Simulation summary

According to SCAN, GaInS2 [R3m] has an E_f of -0.49 eV atom⁻¹.

At the LDA level, ZrCu2Ni2Ga [Imm2] (remark: doubtful: it includes the strain energy of another functional's geometry) shows an enthalpy of mixing ΔH_mix from the F-43m end members ZrNi4Ga and ZrCu4Ga of -18.08 meV atom⁻¹.

According to PET-OMAD-S (machine-learned potential), GaAl3As2PSb [Pm] (-0.5% biaxial strain in the (001) plane) (remark: without LO-TO splitting) has a highest Γ-point phonon frequency of 399 1/cm.

According to HISS+SOC, MgIr3 [Imm2] has a DOS near EF (about ±0.2 eV) of 0.365 states/eV per atom and a mean carrier speed at the Fermi energy of 6.451 10⁵ m/s.

According to r2SCAN+D3(BJ), CuAgBr2 [P-4m2] has a calculated band gap of 0.74 eV.

At the optB88-vdW level, wolframite-type NiMoO4 ((010) in-plane biaxial strain of -2%) (remark: not the ground state) shows a magnetization M of 0.33 μ_B/atom.

According to r²SCAN, Pt2AgGa [P4/mmm] has a phonon-induced electrical resistivity parallel to the basal plane at 300 K of 4.141 μΩ·cm, a ρc (phonon-limited, 300 K) of 3.288 μΩ·cm, an electron-phonon coupling strength λ of 0.158 and an electron mean free path at 300 K of 34.19 nm.

According to HISS+SOC, LaMg2Si2 [I4/mmm] has a calculated band gap of 0.00 eV.

At the r²SCAN level, Ca3Nb2O8 [C2/m] shows a minimum optical phonon frequency ω_min at the Γ point (imaginary modes negative) of 35.37 1/cm, a one-third of the trace of the high-frequency dielectric tensor of 3.456 and a n∞ (orientational average) of 1.859.

According to MACE-MPA-0 (machine-learned potential), CrGe4 [Im-3m] has an E_f of 0.15 eV atom⁻¹.

According to MACE-MPA-0 (machine-learned potential), In2Al4P3Sb3 [P3m1] has an elastic constant C44 of 19.90 GPa, a Poisson's ratio (Voigt–Reuss–Hill average) of 0.331, an empirical-model Hv of 3.512 GPa, an isotropic aggregate VP of 4.716 km s⁻¹, a shear sound speed (polycrystalline) of 2.372 km s⁻¹ and a Debye temperature from elastic wave velocities of 265.2 K.

At the PBEsol level, RbTlHfF6 [P312] (remark: doubtful) shows a harmonic mean of the directional hole effective masses of 5.729 m_e.